Al1 As4 Au1 Si2 (I-4) by r2SCAN => net spin moment 0.00 Bohr magnetons per atom
B2 Cs5 O10 Sc1 W1 (P2_1) by r2SCAN => net spin moment 0.00 Bohr magnetons per atom
Mn2SnTe4 (manganese tin telluride) (Pnma) by r2SCAN+rVV10 => net spin moment 0.00 Bohr magnetons per atom
CaCo3Ti4O12 (calcium cobalt titanium oxide) (R3) by r2SCAN+U (remark: the magnetic order is undecided) => net spin moment 0.45 Bohr magnetons per atom
LuBiCl6 (lutetium bismuth chloride) (R3) by r2SCAN => net spin moment 0.00 Bohr magnetons per atom
Cl1 F3 Si1 (R3m) by r2SCAN+rVV10 => net spin moment 0.00 Bohr magnetons per atom
Ba-Pd-Cu compound Ba4Pd3Cu3 (R3m) by r2SCAN+rVV10 => net spin moment 0.00 Bohr magnetons per atom
Ti3Se4 (P63/m) by r2SCAN => net spin moment 0.01 Bohr magnetons per atom
Mg2Zr2N3 (magnesium zirconium nitride) (R-3m) by r2SCAN+rVV10 => net spin moment 0.00 Bohr magnetons per atom
Na4NiPdC12 (sodium nickel palladium carbide) (P4/mmm) by HSE06 => net spin moment 0.00 Bohr magnetons per atom
As2 C3 Zr5 (R-3m) by r2SCAN => net spin moment 0.00 Bohr magnetons per atom
As1 B2 P1 (P-4m2) by r2SCAN+rVV10 => net spin moment 0.00 Bohr magnetons per atom
BaBeGe (P63/mmc) by r2SCAN => net spin moment 0.00 Bohr magnetons per atom
Pb2S5 (lead sulfide) (C2) by optB86b-vdW => net spin moment 0.00 Bohr magnetons per atom
BaLaScZrO6 (P21) by r2SCAN => net spin moment 0.00 Bohr magnetons per atom
Au1 Pd2 Sb2 Sc3 Si1 (Imm2) by PBEsol => net spin moment 0.00 Bohr magnetons per atom
YBiTe (P4/nmm) by r2SCAN+rVV10 => net spin moment 0.00 Bohr magnetons per atom
La2Si2ON4 (P21) by PBEsol => net spin moment 0.00 Bohr magnetons per atom
WB4 (P63/mmc) by r2SCAN => net spin moment 0.00 Bohr magnetons per atom
ordered Hg0.25Zn0.75Sb2 (P2_1) by r2SCAN => net spin moment 0.00 Bohr magnetons per atom
Mg-Rh-Sn compound MgRh2Sn4 (R-3m) by PBEsol => net spin moment 0.00 Bohr magnetons per atom
SmCu3Al4O12 (samarium copper aluminum oxide) (Im-3) by r2SCAN+U (remark: 4f moments left out) => net spin moment 0.00 Bohr magnetons per atom
MgGaGeAs3 (Cc) by r2SCAN+rVV10 => net spin moment 0.00 Bohr magnetons per atom
Ga3 H2 O7 Sc2 (P2/m) by HSE06 => net spin moment 0.00 Bohr magnetons per atom
Hf2 O6 Te1 (P2_1/c) by r2SCAN+D4 => net spin moment 0.00 Bohr magnetons per atom
3R-TaS2 (R3m) by rev-vdW-DF2 => net spin moment 0.00 Bohr magnetons per atom
Mg2VO3 (magnesium vanadium oxide) (P-3m1) by r2SCAN+U => net spin moment 0.00 Bohr magnetons per atom
F2 O2 (C2) by PBE0 => net spin moment 0.00 Bohr magnetons per atom
CaTa2O6 (P-31m) by PBE0 => net spin moment 0.00 Bohr magnetons per atom
Ba-Bi compound BaBi2 (I4/mmm) by r2SCAN+rVV10 => net spin moment 0.00 Bohr magnetons per atom
Rb2LiSbF6 (Fm-3m) by rev-vdW-DF2 => net spin moment 0.00 Bohr magnetons per atom
Li-Pa-Ru-Sn compound LiPa2Ru4Sn (P4/mmm) by r2SCAN => net spin moment 0.00 Bohr magnetons per atom